First-principles data

| formula | space group | case | observed | method | remark | result |
|---|---|---|---|---|---|---|
| molybdenum disilicide (MoSi2) | - | slab model of the (001) surface, about 8 Å thick, with Ge for the outermost Si | - | rev-vdW-DF2 | - | DOS within ~0.2 eV of EF 0.582 states/eV per atom |
| FeCl2 | R-3m | - | ordered moment = 4.4 μB (hexagonal, for Fe, neutron diffraction) | LDA | - | DOS within ~0.2 eV of EF 0.820 states/eV per atom; mean carrier speed at the Fermi energy 1.399 10⁵ m/s; spin polarization around the Fermi energy -100 %; maximum local spin moment 3.438 Bohr magnetons |
| hexagonal Au2Ga2In(0001) | P6_3/mmc | 6.4 Å film | - | r2SCAN | - | DOS within ~0.2 eV of EF 0.333 states/eV per atom |
| monoclinic BaHgPb(001) | C2/m | 6.1 Å film | - | PBEsol | - | DOS within ~0.2 eV of EF 0.637 states/eV per atom |
| NbSiAs | - | (100) film, about 10 Å thick, with Ga for the outermost As | - | LDA | - | DOS within ~0.2 eV of EF 0.756 states/eV per atom |
| NbN | - | (10-10) film, about 8 Å thick, with Ta for the outermost Nb | - | PBEsol | - | DOS within ~0.2 eV of EF 0.474 states/eV per atom |
| WIrO4 | Cmmm | - | - | PBE | - | DOS within ~0.2 eV of EF 0.269 states/eV per atom |
| TiSnS4 | P2/m | - | - | rVV10 | - | DOS within ~0.2 eV of EF 0.164 states/eV per atom |
| Hf2TiSe6 | R-3 | sheet, 2 layers | - | PBE | doubtful | DOS within ~0.2 eV of EF 0.095 states/eV per atom |
| MgCuAl2 | - | (001) film, about 7 Å thick, with Si for the outermost Al | - | PBEsol | doubtful | DOS within ~0.2 eV of EF 0.199 states/eV per atom |
| Mn2CdSi | P4/mmm | (110) surface, 3.9 Å film | - | LDA | - | DOS within ~0.2 eV of EF 0.811 states/eV per atom; spin polarization around the Fermi energy -44.18 %; maximum local spin moment 3.401 Bohr magnetons |
| L10 MnGa | P4/mmm | (110) surface, 3.8 Å film | - | r2SCAN | - | DOS within ~0.2 eV of EF 0.634 states/eV per atom; spin polarization around the Fermi energy -31.46 %; maximum local spin moment 3.909 Bohr magnetons |
| orthorhombic AgCa | Cmcm | - | - | WC | - | DOS within ~0.2 eV of EF 0.577 states/eV per atom; mean carrier speed at the Fermi energy 5.381 10⁵ m/s |
| tetragonal C2NbV(110) | P4/mmm | 6.5 Å film | - | PBEsol | - | DOS within ~0.2 eV of EF 0.637 states/eV per atom |
| AuInSn | C2/m | (001) surface, 17.4 Å film | - | PBE | - | DOS within ~0.2 eV of EF 0.432 states/eV per atom |
| cubic CdNa2Pb(110) | F-43m | 5.3 Å film | - | WC | - | DOS within ~0.2 eV of EF 0.153 states/eV per atom |